Relaxed structures from a DFT study of Cr on Si's site at the C core of the basal 30° Shockley partial in SiC (P63mc)

They can include metastable forms and reference structures, such as a clean host or a free molecule. Learned potentials proposed many of the starting structures, and made any amorphous part.

The defect in the dipole's cell (C448CrSi447, net moment 2 μB), relaxed in r2SCAN:
896
Lattice="19.1785 -20.1684 -0.681 18.2296 20.1684 0.7312 0 0 12.3107" pbc="T T T"
Si 17.148 0.311 0.035
Si 20.818 -2.199 0.135
C 15.398 -0.331 0.091
Si 11.891 0.254 0.059
C 17.268 -17.957 0.19
Si 20.831 -17.332 0.193
C 20.884 -15.442 0.248
C 20.897 -5.353 0.243
Si 19.106 -4.729 0.23
C 19.053 -2.834 0.161
C 24.432 -2.8 0.186
Si 15.493 -2.22 0.195
Si 26.209 -2.137 0.198
C 15.551 -15.435 0.285
Si 19.111 -14.809 0.259
C 19.139 -12.913 0.29
C 24.498 -12.924 0.314
Si 15.584 -12.288 0.325
Si 20.924 -12.289 0.291
C 15.592 -10.404 0.325
C 20.931 -10.398 0.303
Si 17.369 -9.772 0.302
Si 22.713 -9.762 0.324
C 17.362 -7.879 0.285
C 22.706 -7.861 0.318
Si 15.583 -7.261 0.299
Si 20.918 -7.244 0.285
C 15.563 -5.376 0.272
Si 13.783 -4.757 0.311
Si 24.473 -4.696 0.279
C 13.743 -2.865 0.276
Si 10.252 -2.316 0.333
C 13.805 -12.904 0.364
C 10.257 -10.391 0.427
C 26.287 -10.402 0.385
Si 12.037 -9.775 0.375
C 12.033 -7.893 0.356
Si 10.253 -7.286 0.416
Si 26.285 -7.211 0.393
C 10.25 -5.414 0.42
C 26.281 -5.299 0.36
Si 28.071 -9.768 0.452
C 28.066 -7.856 0.478
Si 8.48 -4.785 0.492
Si 29.895 -4.699 0.544
C 8.488 -2.905 0.529
C 31.673 -5.351 0.597
C 29.939 -2.802 0.604
Si 4.997 -2.222 0.645
Si 8.669 0.247 0.564
C 3.219 -2.845 0.662
Si 31.753 -2.192 0.689
C 5.071 -0.327 0.742
C 31.879 -0.297 0.836
Si 3.322 0.312 0.772
Si 35.419 0.321 0.836
Si 30.142 0.344 0.91
C 3.42 2.203 0.87
Si 7.04 2.8 0.925
C 8.836 2.119 1
C 30.202 2.242 1.025
Si 33.738 2.845 0.96
C 7.083 4.692 0.997
Si 5.297 5.342 0.964
Si 7.109 7.862 1.041
Si 28.48 2.971 1.142
Si 10.704 5.299 1.133
Si 32.016 5.374 1.069
C 10.694 7.217 1.13
C 28.49 4.827 1.163
Si 26.71 5.42 1.241
C 26.708 7.298 1.232
Si 12.475 7.855 1.211
Si 28.488 7.904 1.172
C 12.466 9.755 1.219
Si 24.927 10.399 1.227
C 24.929 12.28 1.222
Si 12.472 12.923 1.249
C 24.999 2.252 1.317
C 12.505 4.686 1.271
C 23.183 4.753 1.324
Si 16.08 5.35 1.334
Si 21.405 5.372 1.345
C 16.054 7.246 1.288
C 21.385 7.264 1.311
Si 17.829 7.876 1.307
Si 23.154 7.897 1.285
C 17.819 9.765 1.294
C 23.15 9.776 1.266
Si 14.25 10.39 1.264
Si 19.597 10.399 1.293
C 14.254 12.291 1.283
C 19.603 12.292 1.299
Si 17.828 12.915 1.308
Si 23.158 12.908 1.268
C 17.852 14.805 1.338
C 23.173 14.791 1.298
Si 16.081 15.438 1.338
Si 21.409 15.431 1.334
Si 25.074 0.352 1.438
C 14.366 2.189 1.442
C 19.71 2.215 1.431
Si 12.556 2.787 1.38
Si 17.922 2.837 1.432
Si 23.225 2.865 1.374
C 17.868 4.726 1.363
C 16.131 17.334 1.399
Si 17.921 17.963 1.415
C 23.343 -0.297 1.528
Si 19.809 0.32 1.538
C 18.001 19.859 1.492
C 18.061 -0.322 1.579
Si 14.461 0.297 1.608
C 19.928 -17.959 1.717
Si 18.164 -17.329 1.737
C 16.395 -2.847 1.734
C 21.73 -2.822 1.697
Si 18.151 -2.21 1.688
Si 23.501 -2.182 1.691
C 12.672 -0.359 1.703
C 18.213 -15.439 1.792
Si 16.445 -14.805 1.823
Si 21.789 -14.814 1.796
C 21.817 -12.915 1.828
Si 18.251 -12.29 1.834
C 18.259 -10.402 1.84
Si 20.038 -9.768 1.838
C 14.695 -7.881 1.847
C 20.03 -7.872 1.825
Si 18.248 -7.253 1.817
C 18.226 -5.365 1.781
C 23.582 -5.334 1.82
Si 16.442 -4.74 1.794
Si 21.782 -4.718 1.776
C 27.207 -2.721 1.817
Si 12.833 -2.239 1.81
C 16.47 -12.913 1.854
Si 12.923 -12.275 1.914
Si 23.604 -12.292 1.851
C 12.927 -10.398 1.906
C 23.609 -10.395 1.869
Si 14.702 -9.772 1.867
Si 25.393 -9.759 1.915
C 25.387 -7.847 1.921
Si 12.913 -7.266 1.883
Si 23.597 -7.23 1.862
C 12.895 -5.38 1.867
Si 11.114 -4.758 1.942
Si 27.191 -4.655 1.904
C 11.069 -2.831 1.947
Si 9.364 -9.775 1.974
C 9.362 -7.899 1.961
Si 7.589 -7.276 2.02
Si 28.965 -7.224 2.035
C 7.598 -5.4 2.042
C 28.975 -5.318 2.052
Si 5.839 -4.749 2.102
Si 7.667 -2.257 2.109
Si 29.051 -2.16 2.144
Si 32.581 -4.722 2.16
C 5.877 -2.854 2.158
C 32.631 -2.825 2.227
Si 2.346 -2.209 2.212
C 7.83 -0.36 2.182
Si 34.43 -2.201 2.265
C 2.417 -0.314 2.289
Si 0.665 0.319 2.313
Si 6.025 0.29 2.268
Si 27.636 0.55 2.348
C 34.52 -0.306 2.364
Si 32.761 0.329 2.401
C 6.122 2.178 2.437
Si 4.339 2.822 2.425
C 29.274 -0.293 2.455
C 32.844 2.219 2.495
C 4.39 4.714 2.486
Si 9.798 2.74 2.619
Si 31.092 2.861 2.566
C 9.794 4.652 2.633
C 31.125 4.75 2.614
Si 8.001 5.312 2.559
C 8.008 7.223 2.585
C 27.62 2.369 2.705
Si 29.37 5.418 2.694
C 29.376 7.296 2.703
Si 9.794 7.852 2.656
C 9.787 9.757 2.682
Si 11.57 10.393 2.748
Si 25.852 2.918 2.826
C 25.828 4.791 2.799
Si 13.401 5.332 2.808
Si 24.055 5.397 2.846
C 13.378 7.233 2.766
C 24.044 7.282 2.822
Si 15.157 7.867 2.815
Si 20.494 7.884 2.848
Si 25.818 7.903 2.777
C 15.145 9.76 2.809
C 20.486 9.77 2.83
C 25.815 9.777 2.758
Si 16.926 10.395 2.83
Si 22.262 10.402 2.809
C 11.569 12.301 2.773
C 16.932 12.291 2.842
C 22.267 12.29 2.81
Si 15.153 12.915 2.831
Si 20.495 12.915 2.838
C 11.618 2.136 2.908
C 22.358 2.23 2.932
C 15.196 4.715 2.876
C 20.529 4.736 2.896
Si 18.747 5.361 2.894
C 18.722 7.255 2.853
C 15.178 14.808 2.862
C 20.516 14.801 2.868
Si 18.748 15.436 2.886
C 18.794 17.33 2.943
C 26.055 -0.247 2.991
Si 22.447 0.335 3.048
C 17.048 2.206 2.984
Si 15.254 2.825 2.964
Si 20.579 2.847 2.956
C 15.409 -0.336 3.138
C 20.701 -0.311 3.096
Si 17.155 0.31 3.094
C 19.051 -2.834 3.241
Si 20.816 -2.199 3.215
C 17.267 -17.957 3.267
Si 20.833 -17.333 3.268
C 20.885 -15.442 3.325
Si 19.111 -14.809 3.336
C 15.564 -5.377 3.347
C 20.896 -5.354 3.322
Si 19.105 -4.729 3.309
C 13.745 -2.869 3.335
C 24.449 -2.787 3.263
Si 15.494 -2.224 3.261
Si 26.237 -2.118 3.281
Si 11.798 0.254 3.3
C 15.551 -15.434 3.362
C 13.806 -12.904 3.441
C 19.14 -12.913 3.368
C 24.499 -12.923 3.391
Si 15.584 -12.288 3.401
Si 20.924 -12.289 3.368
C 15.592 -10.404 3.4
C 20.931 -10.398 3.38
Si 17.369 -9.772 3.379
Si 22.713 -9.763 3.402
C 12.033 -7.893 3.433
C 17.362 -7.879 3.361
C 22.705 -7.862 3.396
Si 15.583 -7.262 3.376
Si 20.918 -7.244 3.363
C 26.283 -5.299 3.435
Si 13.784 -4.76 3.385
Si 24.479 -4.69 3.356
C 10.256 -10.389 3.505
C 26.287 -10.403 3.463
Si 12.037 -9.775 3.451
Si 28.07 -9.767 3.53
Si 10.253 -7.287 3.484
Si 26.285 -7.211 3.47
C 10.248 -5.416 3.49
C 28.067 -7.855 3.555
Si 8.476 -4.79 3.58
Si 29.893 -4.7 3.626
C 8.475 -2.915 3.639
Si 10.23 -2.316 3.594
C 31.672 -5.351 3.675
C 3.22 -2.844 3.733
C 29.935 -2.804 3.694
Si 4.999 -2.221 3.714
Si 31.748 -2.187 3.774
C 5.082 -0.326 3.783
Si 3.327 0.312 3.828
Si 8.597 0.266 3.831
C 31.86 -0.294 3.932
Si 35.421 0.321 3.913
C 3.425 2.202 3.943
Si 30.102 0.352 4.005
Si 7.037 2.804 4.015
Si 33.738 2.846 4.037
Si 5.298 5.344 4.041
C 8.816 2.141 4.077
C 30.204 2.24 4.109
C 7.081 4.696 4.074
Si 32.017 5.375 4.146
Si 7.111 7.861 4.119
C 10.22 -0.506 4.157
Si 28.474 2.928 4.229
C 28.486 4.803 4.245
Si 10.702 5.301 4.203
C 10.692 7.214 4.204
C 12.506 4.69 4.338
Si 26.712 5.415 4.319
C 26.71 7.295 4.31
Si 12.475 7.854 4.288
Si 28.487 7.907 4.25
C 12.465 9.754 4.296
C 23.15 9.777 4.343
Si 14.249 10.39 4.341
Si 24.927 10.4 4.304
C 24.929 12.282 4.298
Si 12.472 12.923 4.327
Si 23.159 12.909 4.343
C 24.999 2.261 4.391
Si 12.544 2.797 4.437
Si 23.226 2.866 4.449
C 17.867 4.725 4.442
C 23.183 4.754 4.401
Si 16.079 5.35 4.413
Si 21.406 5.373 4.422
C 16.054 7.246 4.366
C 21.385 7.265 4.389
Si 17.829 7.876 4.385
Si 23.154 7.897 4.362
C 17.819 9.765 4.372
Si 19.597 10.399 4.371
C 14.253 12.291 4.36
C 19.603 12.292 4.377
Si 17.828 12.915 4.386
C 17.852 14.804 4.416
C 23.174 14.793 4.37
Si 16.081 15.438 4.416
Si 21.41 15.431 4.409
Si 25.114 0.369 4.499
C 14.363 2.191 4.504
C 19.708 2.215 4.512
Si 17.921 2.835 4.513
C 16.132 17.333 4.476
Si 17.921 17.963 4.492
C 23.364 -0.289 4.589
Si 19.8 0.32 4.618
C 18.001 19.859 4.571
C 18.045 -0.321 4.66
Si 14.54 0.297 4.668
C 19.929 -17.96 4.793
Si 18.164 -17.33 4.814
C 16.385 -2.843 4.814
C 21.735 -2.82 4.772
Si 18.145 -2.209 4.767
Si 23.507 -2.174 4.763
C 12.85 -0.366 4.755
C 18.213 -15.44 4.87
Si 16.444 -14.805 4.901
Si 21.787 -14.811 4.874
C 16.469 -12.912 4.932
C 21.816 -12.913 4.906
Si 18.25 -12.29 4.912
Si 23.605 -12.293 4.929
C 18.259 -10.401 4.917
C 23.609 -10.396 4.947
Si 14.707 -9.777 4.944
Si 20.038 -9.768 4.916
C 14.706 -7.894 4.925
C 20.029 -7.872 4.903
Si 18.246 -7.253 4.895
Si 23.598 -7.23 4.938
C 12.928 -5.419 4.944
C 18.223 -5.364 4.859
C 23.583 -5.335 4.895
Si 16.437 -4.738 4.872
Si 21.785 -4.716 4.853
C 27.198 -2.731 4.898
Si 12.875 -2.261 4.882
Si 12.924 -12.274 4.991
C 12.928 -10.397 4.984
Si 25.393 -9.76 4.992
C 9.365 -7.891 5.039
C 25.388 -7.847 4.998
Si 12.93 -7.287 4.961
Si 11.154 -4.838 5.016
Si 27.189 -4.658 4.983
C 11.168 -3.009 5.017
Si 9.366 -9.771 5.052
Si 7.588 -7.278 5.099
Si 28.965 -7.225 5.113
C 7.59 -5.406 5.121
C 28.973 -5.322 5.13
Si 5.828 -4.756 5.18
Si 32.583 -4.724 5.237
C 5.843 -2.87 5.237
Si 7.601 -2.251 5.191
Si 29.022 -2.148 5.223
C 32.636 -2.828 5.303
Si 2.353 -2.209 5.289
Si 34.433 -2.201 5.342
C 7.614 -0.357 5.283
C 2.435 -0.314 5.364
C 34.526 -0.306 5.438
Si 0.672 0.317 5.389
Si 5.927 0.303 5.359
C 29.162 -0.263 5.516
Si 32.773 0.331 5.47
C 6.098 2.188 5.515
Si 4.33 2.832 5.504
C 32.847 2.221 5.572
Si 31.096 2.863 5.64
C 4.386 4.721 5.563
Si 8.002 5.31 5.636
Si 9.801 2.741 5.683
C 9.797 4.653 5.705
C 31.126 4.752 5.691
C 8.008 7.222 5.663
Si 9.793 7.85 5.733
C 27.591 2.372 5.779
Si 29.371 5.421 5.764
C 13.375 7.229 5.844
C 29.377 7.297 5.778
C 9.787 9.756 5.759
C 25.816 9.779 5.835
Si 11.569 10.393 5.826
C 10.244 -0.516 5.896
Si 25.838 2.929 5.901
C 25.822 4.798 5.878
Si 13.395 5.327 5.888
Si 24.052 5.401 5.924
C 18.723 7.256 5.931
C 24.042 7.284 5.899
Si 15.155 7.866 5.893
Si 20.495 7.885 5.926
Si 25.818 7.904 5.854
C 15.144 9.759 5.887
C 20.487 9.771 5.908
Si 16.926 10.394 5.908
Si 22.263 10.403 5.887
C 11.569 12.3 5.851
C 16.932 12.291 5.92
C 22.269 12.292 5.887
Si 15.153 12.915 5.909
Si 20.496 12.915 5.915
C 15.179 14.807 5.939
C 20.518 14.802 5.945
C 25.948 -0.285 6.048
C 11.639 2.155 5.965
C 22.363 2.23 6.01
Si 15.238 2.823 6.039
Si 20.582 2.847 6.033
C 15.192 4.713 5.955
C 20.531 4.736 5.974
Si 18.749 5.361 5.972
Si 18.75 15.436 5.964
C 18.797 17.331 6.02
Si 22.459 0.335 6.116
Si 27.59 0.554 6.142
C 17.038 2.206 6.063
C 15.398 -0.33 6.247
C 20.71 -0.312 6.169
Si 11.868 0.265 6.205
Si 17.148 0.311 6.191
C 17.268 -17.957 6.345
Si 20.829 -17.332 6.346
C 19.053 -2.834 6.316
C 24.432 -2.8 6.342
Si 20.819 -2.2 6.291
C 15.551 -15.435 6.44
C 20.884 -15.442 6.402
Si 19.111 -14.809 6.414
C 19.139 -12.913 6.445
Si 20.924 -12.289 6.446
C 17.362 -7.879 6.44
Si 20.918 -7.244 6.44
C 15.563 -5.376 6.428
C 20.897 -5.353 6.399
Si 19.106 -4.729 6.386
Si 24.473 -4.696 6.435
C 13.743 -2.863 6.432
Si 15.493 -2.219 6.351
Si 26.209 -2.137 6.353
C 13.805 -12.904 6.519
C 24.5 -12.926 6.469
Si 15.584 -12.288 6.48
C 15.592 -10.404 6.48
C 20.931 -10.398 6.458
C 26.287 -10.403 6.54
Si 12.037 -9.775 6.531
Si 17.369 -9.772 6.458
Si 22.713 -9.762 6.479
C 12.033 -7.893 6.511
C 22.706 -7.861 6.473
Si 15.582 -7.261 6.454
Si 26.285 -7.211 6.548
C 26.281 -5.299 6.515
Si 13.782 -4.756 6.467
Si 10.249 -2.319 6.489
C 10.257 -10.391 6.582
Si 28.07 -9.768 6.608
C 28.066 -7.855 6.633
Si 10.253 -7.286 6.571
C 10.249 -5.414 6.575
Si 8.479 -4.787 6.646
Si 29.895 -4.699 6.699
C 8.486 -2.91 6.683
Si 8.663 0.245 6.736
C 31.673 -5.351 6.752
C 3.217 -2.845 6.817
C 29.94 -2.802 6.759
Si 4.995 -2.223 6.799
Si 31.753 -2.192 6.845
C 5.068 -0.329 6.894
Si 3.32 0.312 6.925
C 31.879 -0.297 6.991
Si 35.419 0.321 6.991
C 3.417 2.202 7.02
Si 30.142 0.344 7.065
C 8.841 2.112 7.13
Si 7.044 2.786 7.086
Si 33.738 2.845 7.115
Si 5.301 5.338 7.118
C 30.202 2.242 7.18
C 7.088 4.684 7.15
Si 32.016 5.374 7.224
Si 7.111 7.86 7.196
Si 28.48 2.971 7.298
C 28.49 4.827 7.319
Si 10.697 5.296 7.282
C 10.69 7.211 7.282
Si 28.488 7.904 7.328
C 12.498 4.684 7.421
Si 26.71 5.42 7.397
C 16.054 7.246 7.443
C 26.708 7.298 7.387
Si 12.473 7.853 7.365
Si 23.154 7.897 7.441
C 12.465 9.753 7.374
C 17.819 9.765 7.449
C 23.15 9.776 7.421
Si 14.249 10.39 7.419
Si 19.597 10.399 7.448
Si 24.927 10.399 7.382
C 14.253 12.291 7.438
C 24.929 12.28 7.376
Si 12.472 12.923 7.405
Si 23.158 12.908 7.423
C 24.999 2.252 7.472
Si 12.523 2.787 7.52
Si 23.225 2.865 7.529
C 17.868 4.726 7.518
C 23.183 4.753 7.479
Si 16.08 5.35 7.489
Si 21.406 5.373 7.501
C 21.385 7.265 7.467
Si 17.829 7.876 7.463
C 19.604 12.292 7.454
Si 17.827 12.915 7.463
C 17.852 14.805 7.493
C 23.173 14.791 7.452
Si 16.08 15.438 7.493
Si 21.409 15.43 7.489
Si 25.074 0.352 7.594
C 14.341 2.19 7.586
C 19.709 2.216 7.586
Si 17.922 2.837 7.587
C 16.131 17.334 7.554
Si 17.921 17.963 7.57
C 18.001 19.859 7.647
C 18.062 -0.322 7.734
C 23.344 -0.297 7.684
Si 19.809 0.32 7.693
Si 18.152 -2.211 7.843
Si 23.502 -2.182 7.846
Si 14.453 0.298 7.76
C 19.927 -17.959 7.872
Si 18.164 -17.329 7.892
C 18.213 -15.439 7.947
C 18.226 -5.365 7.937
Si 16.442 -4.74 7.949
Si 21.782 -4.718 7.932
C 16.395 -2.847 7.889
C 21.731 -2.823 7.852
C 12.662 -0.351 7.853
Si 16.445 -14.805 7.978
Si 21.789 -14.814 7.951
C 16.47 -12.913 8.01
C 21.817 -12.915 7.983
Si 18.25 -12.29 7.989
Si 23.604 -12.293 8.005
C 18.259 -10.402 7.995
C 23.609 -10.396 8.024
Si 14.702 -9.772 8.022
Si 20.038 -9.768 7.994
C 14.695 -7.881 8.002
C 20.03 -7.872 7.98
Si 12.913 -7.267 8.038
Si 18.248 -7.253 7.972
Si 23.597 -7.23 8.017
C 12.894 -5.381 8.022
C 23.582 -5.334 7.976
C 27.207 -2.721 7.972
Si 12.828 -2.234 7.963
Si 12.923 -12.275 8.069
C 12.927 -10.398 8.061
Si 9.364 -9.775 8.13
Si 25.393 -9.759 8.069
C 9.362 -7.899 8.116
C 25.387 -7.848 8.076
Si 11.114 -4.759 8.097
Si 27.191 -4.655 8.06
C 11.067 -2.833 8.103
Si 7.589 -7.277 8.175
Si 28.965 -7.224 8.19
C 7.597 -5.402 8.197
C 28.975 -5.318 8.207
Si 5.836 -4.753 8.257
Si 32.581 -4.723 8.315
C 5.872 -2.86 8.313
Si 7.66 -2.267 8.262
Si 29.052 -2.16 8.3
C 7.814 -0.382 8.331
C 32.632 -2.825 8.383
Si 2.346 -2.209 8.367
Si 34.431 -2.201 8.42
C 2.417 -0.314 8.443
Si 6.017 0.284 8.421
C 34.52 -0.306 8.519
Si 0.664 0.319 8.468
Si 27.636 0.55 8.503
C 29.274 -0.294 8.61
Si 32.761 0.329 8.556
C 6.104 2.173 8.583
Si 4.331 2.82 8.575
C 4.389 4.714 8.64
C 32.844 2.219 8.65
Si 31.092 2.861 8.721
Si 7.997 5.308 8.716
C 8.007 7.221 8.741
Si 9.768 2.723 8.77
C 9.788 4.643 8.783
C 31.125 4.75 8.77
Si 29.37 5.418 8.85
Si 9.792 7.85 8.809
C 9.786 9.756 8.836
C 27.62 2.369 8.861
C 13.377 7.231 8.92
C 29.376 7.296 8.859
Si 25.818 7.903 8.933
C 25.815 9.777 8.913
Si 11.569 10.392 8.903
C 11.569 12.3 8.929
Si 25.853 2.918 8.981
C 15.193 4.713 9.028
C 25.828 4.791 8.954
Si 13.397 5.329 8.962
Si 18.747 5.361 9.049
Si 24.055 5.397 9.002
C 18.722 7.255 9.008
C 24.044 7.282 8.977
Si 15.156 7.866 8.97
Si 20.494 7.884 9.003
C 15.144 9.759 8.964
C 20.486 9.77 8.986
Si 16.926 10.394 8.986
Si 22.262 10.402 8.965
C 16.932 12.291 8.998
C 22.267 12.29 8.965
Si 15.153 12.915 8.986
Si 20.495 12.914 8.993
C 15.178 14.807 9.017
C 20.516 14.801 9.023
Si 18.748 15.435 9.041
C 26.055 -0.247 9.147
C 11.6 2.135 9.069
C 17.042 2.205 9.134
C 22.358 2.23 9.088
Si 15.244 2.824 9.11
Si 20.579 2.847 9.111
C 20.529 4.736 9.052
C 18.794 17.329 9.098
Si 17.152 0.31 9.247
Si 22.447 0.335 9.204
C 15.406 -0.336 9.29
C 20.701 -0.312 9.251
C 17.268 -17.957 9.422
Si 20.831 -17.333 9.423
C 19.051 -2.834 9.396
C 24.449 -2.787 9.418
Si 15.493 -2.224 9.415
Si 20.816 -2.199 9.37
Si 26.237 -2.118 9.437
C 15.552 -15.434 9.517
C 20.885 -15.442 9.48
Si 19.111 -14.809 9.491
C 19.139 -12.913 9.523
C 24.496 -12.922 9.546
Si 20.924 -12.289 9.523
C 20.931 -10.398 9.535
Si 17.369 -9.772 9.534
C 17.362 -7.88 9.516
Si 15.583 -7.262 9.532
Si 20.918 -7.244 9.518
C 15.564 -5.377 9.502
C 20.896 -5.354 9.478
Si 13.784 -4.76 9.538
Si 19.105 -4.729 9.465
Si 24.479 -4.69 9.512
C 13.745 -2.87 9.486
Si 11.79 0.252 9.455
C 13.806 -12.904 9.597
Si 15.584 -12.288 9.556
C 15.592 -10.404 9.555
C 26.287 -10.402 9.618
Si 12.037 -9.775 9.607
Si 22.713 -9.763 9.557
C 12.033 -7.893 9.588
C 22.705 -7.862 9.551
Si 10.253 -7.288 9.64
Si 26.285 -7.211 9.625
C 10.248 -5.417 9.645
C 26.283 -5.3 9.591
C 10.256 -10.39 9.66
Si 28.07 -9.768 9.685
C 28.067 -7.856 9.711
Si 8.476 -4.792 9.736
Si 10.228 -2.317 9.749
C 31.672 -5.351 9.83
Si 29.893 -4.7 9.782
C 8.473 -2.919 9.794
C 29.935 -2.804 9.849
C 3.218 -2.845 9.889
Si 4.997 -2.223 9.869
Si 31.748 -2.187 9.929
C 5.078 -0.328 9.94
Si 8.576 0.244 9.968
Si 3.325 0.312 9.984
C 31.86 -0.293 10.087
Si 35.421 0.321 10.069
C 3.421 2.202 10.098
Si 30.102 0.352 10.16
C 8.745 2.102 10.169
Si 7.011 2.8 10.161
Si 33.738 2.846 10.193
C 7.075 4.694 10.229
Si 5.295 5.344 10.196
C 10.213 -0.505 10.309
C 30.205 2.24 10.264
Si 32.018 5.375 10.302
Si 7.108 7.862 10.273
Si 28.475 2.928 10.384
C 28.486 4.803 10.4
Si 10.7 5.296 10.354
C 10.692 7.215 10.355
Si 12.474 7.853 10.442
Si 28.487 7.906 10.406
C 24.999 2.261 10.546
C 12.506 4.688 10.493
Si 26.712 5.415 10.475
C 16.053 7.245 10.521
C 21.385 7.265 10.544
C 26.71 7.295 10.465
Si 17.829 7.876 10.54
Si 23.154 7.897 10.518
C 12.465 9.753 10.452
C 17.818 9.765 10.527
C 23.15 9.776 10.498
Si 14.249 10.39 10.497
Si 19.597 10.399 10.526
Si 24.927 10.4 10.459
C 14.253 12.291 10.516
C 19.603 12.292 10.532
C 24.929 12.281 10.453
Si 12.472 12.922 10.482
Si 17.828 12.915 10.541
Si 23.158 12.908 10.499
C 23.173 14.791 10.526
Si 12.545 2.797 10.596
Si 23.226 2.866 10.604
C 17.866 4.724 10.596
C 23.183 4.754 10.556
Si 16.078 5.348 10.567
Si 21.406 5.373 10.577
C 17.852 14.804 10.572
Si 16.081 15.438 10.571
Si 21.409 15.431 10.565
C 16.132 17.333 10.631
Si 17.921 17.963 10.648
C 23.364 -0.289 10.744
Si 25.114 0.37 10.654
C 14.368 2.189 10.654
C 19.707 2.215 10.665
Si 17.919 2.835 10.665
C 18.001 19.859 10.727
C 18.043 -0.321 10.814
Si 14.54 0.294 10.821
Si 19.799 0.319 10.772
C 21.735 -2.82 10.927
Si 18.144 -2.209 10.922
Si 23.506 -2.174 10.918
C 12.851 -0.376 10.904
C 19.93 -17.96 10.95
Si 18.165 -17.33 10.97
C 18.214 -15.44 11.025
Si 21.786 -14.811 11.029
C 18.223 -5.364 11.015
C 23.583 -5.335 11.05
Si 16.437 -4.738 11.027
Si 21.784 -4.716 11.008
C 16.384 -2.843 10.968
Si 12.876 -2.266 11.034
Si 16.445 -14.805 11.056
C 16.469 -12.912 11.087
C 21.815 -12.913 11.061
Si 12.924 -12.274 11.146
Si 18.25 -12.29 11.067
Si 23.604 -12.292 11.084
C 12.928 -10.397 11.139
C 18.259 -10.401 11.073
C 23.609 -10.395 11.103
Si 14.707 -9.777 11.1
Si 20.038 -9.768 11.072
Si 25.393 -9.759 11.147
C 14.706 -7.894 11.08
C 20.029 -7.872 11.058
Si 12.93 -7.287 11.116
Si 18.246 -7.253 11.05
Si 23.598 -7.23 11.093
C 12.928 -5.419 11.099
Si 27.189 -4.658 11.138
C 27.198 -2.731 11.053
Si 9.366 -9.771 11.208
C 9.365 -7.891 11.195
C 25.388 -7.847 11.154
Si 11.154 -4.838 11.171
C 11.168 -3.008 11.172
Si 7.588 -7.278 11.255
Si 28.965 -7.226 11.268
C 7.59 -5.405 11.278
C 28.973 -5.322 11.286
Si 5.827 -4.758 11.335
Si 7.599 -2.256 11.347
Si 32.583 -4.724 11.392
C 5.841 -2.872 11.393
Si 2.353 -2.209 11.445
Si 29.022 -2.148 11.378
C 7.61 -0.366 11.438
C 32.636 -2.828 11.458
Si 34.433 -2.201 11.497
C 2.436 -0.313 11.521
Si 0.673 0.317 11.545
Si 5.925 0.301 11.516
C 34.526 -0.307 11.594
Si 32.773 0.331 11.625
C 29.161 -0.263 11.671
C 6.091 2.188 11.673
C 32.848 2.221 11.727
Si 4.325 2.832 11.66
C 4.384 4.721 11.719
Cr 9.833 2.708 11.792
Si 31.096 2.863 11.795
C 31.126 4.751 11.846
Si 7.995 5.311 11.793
C 8.003 7.227 11.818
C 27.591 2.372 11.934
C 9.793 4.696 11.872
Si 29.371 5.421 11.919
C 29.377 7.297 11.933
Si 9.793 7.846 11.888
C 9.787 9.754 11.914
C 10.252 -0.507 12.042
C 25.822 4.798 12.034
Si 13.395 5.326 12.045
C 13.375 7.229 11.999
Si 15.155 7.865 12.048
Si 25.818 7.904 12.01
C 15.144 9.758 12.042
C 25.816 9.779 11.991
Si 11.569 10.392 11.981
Si 22.263 10.403 12.042
C 11.569 12.3 12.006
C 22.269 12.292 12.043
Si 25.838 2.929 12.056
C 15.192 4.712 12.11
C 20.53 4.736 12.129
Si 18.748 5.36 12.126
Si 24.052 5.4 12.079
C 18.722 7.255 12.086
C 24.042 7.284 12.055
Si 20.495 7.884 12.081
C 20.487 9.77 12.063
Si 16.926 10.394 12.063
C 16.932 12.29 12.075
Si 15.153 12.915 12.064
Si 20.496 12.915 12.071
C 15.179 14.807 12.095
C 20.518 14.802 12.101
Si 18.75 15.436 12.119
C 25.948 -0.285 12.203
C 11.731 2.128 12.152
C 17.041 2.205 12.217
C 22.362 2.23 12.164
Si 15.242 2.822 12.194
Si 20.581 2.847 12.188
C 18.797 17.331 12.176
C 20.709 -0.312 12.323
Si 22.459 0.335 12.271
Si 27.59 0.554 12.297
